[r²SCAN] Cd4ZnS5 (space group I-4): calculated least direct gap = 1.69 eV
[r²SCAN] MnP-type vanadium arsenide(001) slab: surface energy = 1.7 J/m2